{"formula": "reaction Zr(CH3)2Cp2* + H* → Zr(CH3)Cp2* + CH4* on Al-terminated D023-ZrAl3(110)", "xc": "r2SCAN+rVV10//rev-vdW-DF2", "remark": "the same calculation in rev-vdW-DF2 missed its lab check; the barrier may be far too high, as the path may not begin at the reactant's lowest pose", "transition-state energy relative to the separately adsorbed reactants [eV]": 0.98}